{"formula": "monoclinic ZrO2", "case": "Pd_{Zr}, charge -1, spin 1/2, about C1 symmetry, nucleus: O with 1 Pd at 2.14 Å and 3 Zr at 2.16 to 2.27 Å, 2.14 Å from the atom with the most spin", "xc": "hybrid DFT (HSE06)", "¹⁷O hyperfine coupling (Axx + Ayy + Azz)/3 [MHz]": -9.77, "¹⁷O dipolar hyperfine coupling T (A∥ = a_iso + 2T) [MHz]": -3.16, "¹⁷O quadrupolar coupling constant CQ [MHz]": -3.54, "asymmetry of the EFG tensor": 0.15, "net unpaired spin inside the atomic Voronoi polyhedron [electrons]": 0.014, "s-projected spin magnetization within the atom's PAW sphere [electrons]": 0.001}
{"formula": "alpha-Al2O3", "sg": "No. 167", "case": "Ga_{Al}–V_{Al} complex, charge -2, spin 1/2, about C1 symmetry, nucleus: O with 4 Al at 1.86 to 2.04 Å, 2.48 Å from the atom with the most spin", "xc": "hybrid DFT (HSE06)", "¹⁷O hyperfine coupling (Axx + Ayy + Azz)/3 [MHz]": -18.5, "¹⁷O dipolar hyperfine coupling T (A∥ = a_iso + 2T) [MHz]": -20.7, "¹⁷O quadrupolar coupling constant CQ [MHz]": -0.96, "asymmetry of the EFG tensor": 0.89, "net unpaired spin inside the atomic Voronoi polyhedron [electrons]": 0.117, "s-projected spin magnetization within the atom's PAW sphere [electrons]": 0.003}
{"formula": "ordered Hf0.5Zr0.5O2", "sg": "No. 7", "case": "Ti_{Hf}–H_{i} complex, polar orthorhombic phase, Hf and Zr in alternate (001) planes, charge -3, spin 1, about C1 symmetry, nucleus: O with 1 Hf at 2.00 Å, 1 Zr at 2.08 Å and 1 Ti at 2.22 Å, 2.22 Å from the atom with the most spin", "xc": "hybrid DFT (HSE06)", "¹⁷O hyperfine coupling (Axx + Ayy + Azz)/3 [MHz]": 1.51, "¹⁷O dipolar hyperfine coupling T (A∥ = a_iso + 2T) [MHz]": -0.65, "¹⁷O quadrupolar coupling constant CQ [MHz]": 1.21, "asymmetry of the EFG tensor": 0.67, "net unpaired spin inside the atomic Voronoi polyhedron [electrons]": 0.034, "integrated p spin density inside the atomic PAW sphere [electrons]": 0.001}
{"formula": "MgO", "case": "Ga_{Mg}–V_{O} complex, charge 0, spin 1/2, about C4v symmetry, nucleus: O with 5 Mg at 2.03 to 2.11 Å and 1 Ga at 2.23 Å, 2.23 Å from the atom with the most spin, mean of 4 alike", "xc": "DD-PBE0 on HSE06 geometries", "¹⁷O hyperfine coupling (Axx + Ayy + Azz)/3 [MHz]": -55.2, "¹⁷O dipolar hyperfine coupling T (A∥ = a_iso + 2T) [MHz]": -6.65, "¹⁷O quadrupolar coupling constant CQ [MHz]": -0.38, "net unpaired spin inside the atomic Voronoi polyhedron [electrons]": 0.041}
{"formula": "monoclinic HfO2", "sg": "No. 14", "case": "Ag_{Hf}, charge +2, spin 1/2, about C1 symmetry, nucleus: O with 1 Ag at 2.07 Å and 3 Hf at 2.17 to 2.36 Å, 2.71 Å from the atom with the most spin", "xc": "DD-PBE0 on HSE06 geometries", "¹⁷O hyperfine coupling (Axx + Ayy + Azz)/3 [MHz]": -5.06, "¹⁷O dipolar hyperfine coupling T (A∥ = a_iso + 2T) [MHz]": -5.33, "¹⁷O quadrupolar coupling constant CQ [MHz]": -7.54, "net unpaired spin inside the atomic Voronoi polyhedron [electrons]": 0.033}
{"formula": "rutile GeO2", "sg": "P42/mnm", "case": "Os on Ge's site, charge 0, spin 1, about D2h symmetry, nucleus: O with 2 Ge at 1.86 to 1.89 Å and 1 Os at 1.97 Å, 1.97 Å from the atom with the most spin, mean of 4 alike", "xc": "PBEsol on HSE06 geometries", "¹⁷O hyperfine coupling (Axx + Ayy + Azz)/3 [MHz]": -1.39, "¹⁷O dipolar hyperfine coupling T (A∥ = a_iso + 2T) [MHz]": -7.69, "¹⁷O quadrupolar coupling constant CQ [MHz]": 6.21, "net unpaired spin inside the atomic Voronoi polyhedron [electrons]": 0.099}
{"formula": "α-quartz SiO2", "sg": "P3221", "case": "B on Si's site next to Hf on Si's site, charge 0, spin 1/2, about C1 symmetry, nucleus: O with 1 B at 1.48 Å and 1 Hf at 2.03 Å, with the most spin", "xc": "DD-PBE0 on HSE06 geometries", "¹⁷O hyperfine coupling (Axx + Ayy + Azz)/3 [MHz]": -71.2, "¹⁷O dipolar hyperfine coupling T (A∥ = a_iso + 2T) [MHz]": -97.3, "¹⁷O quadrupolar coupling constant CQ [MHz]": -10.2, "net unpaired spin inside the atomic Voronoi polyhedron [electrons]": 0.615}
{"formula": "beta-Ga2O3", "sg": "C2/m", "case": "Fe on Ga's site next to Si on Ga's site, charge +1, spin 5/2, on the Ga site with 4 O at a mean 1.84 Å and the Ga site with 6 O at a mean 2.00 Å, about Cs symmetry, nucleus: O with 2 Ga at 1.84 Å and 1 Fe at 1.96 Å, 1.96 Å from the atom with the most spin", "xc": "r²SCAN on HSE06 geometries", "remark": "in a test radical the isotropic part was over 25% off the all-electron value", "¹⁷O hyperfine coupling (Axx + Ayy + Azz)/3 [MHz]": -18.7, "¹⁷O dipolar hyperfine coupling T (A∥ = a_iso + 2T) [MHz]": -1.91}
{"formula": "HfSiO4", "sg": "No. 141", "case": "Si_{Hf}–V_{O} complex, charge -1, spin 1/2, about C1 symmetry, nucleus: O with 1 Si at 1.61 Å and 1 Hf at 2.16 Å, 2.38 Å from the atom with the most spin", "xc": "PBEsol on HSE06 geometries", "¹⁷O hyperfine coupling (Axx + Ayy + Azz)/3 [MHz]": -85.5, "¹⁷O dipolar hyperfine coupling T (A∥ = a_iso + 2T) [MHz]": -8.19, "¹⁷O quadrupolar coupling constant CQ [MHz]": 2.66, "net unpaired spin inside the atomic Voronoi polyhedron [electrons]": 0.069}
{"formula": "rutile TiO2", "case": "Ni_{Ti}, charge -2, spin 1, about D2h symmetry, nucleus: O with 3 Ti at 1.94 to 1.97 Å, 4.53 Å from the atom with the most spin, mean of 2 alike", "xc": "r²SCAN on HSE06 geometries", "remark": "in a test radical the isotropic part was over 25% off the all-electron value", "¹⁷O hyperfine coupling (Axx + Ayy + Azz)/3 [MHz]": -0.51, "¹⁷O dipolar hyperfine coupling T (A∥ = a_iso + 2T) [MHz]": -0.30}
{"formula": "ZnO", "case": "Ag_{Zn}–Li_{i} complex, charge +1, spin 1/2, about Cs symmetry, nucleus: O with 3 Zn at 1.95 to 1.99 Å and 1 Ag at 2.03 Å, 2.03 Å from the atom with the most spin", "xc": "DD-PBE0 on HSE06 geometries", "¹⁷O hyperfine coupling (Axx + Ayy + Azz)/3 [MHz]": -22.1, "¹⁷O dipolar hyperfine coupling T (A∥ = a_iso + 2T) [MHz]": -30.1, "¹⁷O quadrupolar coupling constant CQ [MHz]": -2.85, "net unpaired spin inside the atomic Voronoi polyhedron [electrons]": 0.179}
{"formula": "tetragonal TiSrO3", "case": "Co_{Ti}, charge 0, spin 1/2, about C1 symmetry, nucleus: O with 1 Co at 1.91 Å, 1 Ti at 1.98 Å and 4 Sr at 2.66 to 2.77 Å, 1.91 Å from the atom with the most spin", "xc": "DD-PBE0 on HSE06 geometries", "remark": "some of the distortion may be the host's own", "¹⁷O hyperfine coupling (Axx + Ayy + Azz)/3 [MHz]": 0.29, "¹⁷O dipolar hyperfine coupling T (A∥ = a_iso + 2T) [MHz]": 5.06, "¹⁷O quadrupolar coupling constant CQ [MHz]": -6.34, "net unpaired spin inside the atomic Voronoi polyhedron [electrons]": -0.037}